Simulation summary

When an In atom (bonded to 6 O at 2.09 to 2.30 Å) in In-Ga-Zn oxide (amorphous, 2:2:1 metal atomic ratio) (defect-free, quenched sample 3) is calculated with HSE06 on r²SCAN geometries (remark: such values missed their lab check, which had only other elements; a learned potential made the glass), the ¹¹⁵In quadrupole coupling C_Q (eQV_zz/h) is -144 MHz.
When the band of the bend of CH bonded to two C and Hf (the 4th highest in wavenumber of 5 such; 2 modes per cell) at the reacting site before the step O-H* + O-Hf(C5H5)(NMe2)2* → (O)2Hf(C5H5)(NMe2)* + HNMe2 (earlier: HfCp(NMe2)3 binds at O-H and loses NMe2 as HNMe2) on amorphous SiO2 slab bearing 4.1 OH per square nanometer of surface (1.5 nm² cell) is calculated with r²SCAN+rVV10 (remark: not checked against measurements; one small patch, and a learned potential made the glass), the infrared band strength per cell for out-of-plane polarisation is 0.2 km/mol.
When wurtzite ZnO with Mg on 50% of the cation sites ((0001) film at -2% biaxial strain, one quasi-random Zn24Mg24O48 cell, single domain) is calculated with r²SCAN+rVV10 (remark: this method missed its lab check), the out-of-plane d33,f of a substrate-clamped film is 5.25 pm/V.
We ran LAK on r²SCAN geometries on an O atom (bonded to 1 In and 2 Zn; to 1 In and 3 Zn without the defect; 2.87 Å from the defect) at interstitial H (charge -1; as H on metal; nearest metals Zn at 1.6 Å, In at 2.1 Å, Zn at 2.5 Å, Ga at 2.5 Å and Zn at 3.2 Å) in amorphous In-Ga-Zn oxide (In:Ga:Zn = 2:1:2) (remark: such values missed their lab check; a learned potential made the glass; usually not the lowest form at this charge; includes a lasting rearrangement of the glass; the sign means little, as η is near 1) and found that its ¹⁷O quadrupolar coupling constant C_Q is -2.63 MHz.
When the ligand transfer O* + NbF5 → O-NbF4* + F*, which hands F to a top Al atom (originally bonded to 3 O) on clean a-Al2O3 (1.11 nm² cell) is calculated with r²SCAN+rVV10 (remark: a ligand has nearly transferred in the adsorbed state; one patch of a glass that a learned potential made; other bonds change too), the difference in zero-point energy between the transition state and the adsorbed state (TS minus adsorbed) is -0.03 eV and the ZPE contribution to the adsorption energy of the unreacted adsorbed state is 0.07 eV.
When the second intermediate in the aqueous cleavage of the Si-N bond of Si(OSiH3)3-NHSiH3 (a cluster model of silicon oxynitride) by F⁻ (3 further explicit waters, etchant at 1 mol/L, associative path; at this point: adduct) is calculated with ωB97M-V/SMD//B3LYP-D4, the Wiberg bond order between the central Si and the leaving N is 0.38, the q_IAO(central Si) is 1.84 e and the partial charge on the leaving nitrogen from intrinsic atomic orbital analysis is -0.94 e.
We ran ωB97M-V//ωB97X-D3(BJ) on the gas-phase dissociation BCl3(py)⁻ → BCl2(py) + Cl⁻ (py: pyridine) (remark: not checked against measurements) and found that its ΔE_diss(0 K) is 1.50 eV.
We ran HSE06 on a N monovacancy in β-silicon nitride (in its lowest form at each charge) (remark: not checked against measurements) and found that its relaxation volume at charge +1, Fermi level at the top of the valence band is -2.9 Å³, its relaxation volume in charge state +1 with the Fermi level at the conduction band minimum is -0.7 Å³, its dE_f/dε_∥ ((001) biaxial strain, tension positive, charge state +1, EF = E_VBM) is 84 meV/% and its dE^f/dε under [100] uniaxial tension, charge state +1, EF = EV is 24 meV/%.